First-principles data

crystal; symmetry; system; functional; result
Pd₂SrP₂; I4/mmm, no. 139; (100) slab, t_film = 8.4 Å; PBEsol; surface energy 1.00 J/m²
NiB; Cmcm; (001) surface, 5.9 Å film; PBE; density of states within about 0.2 eV of the Fermi level 0.325 states/eV per atom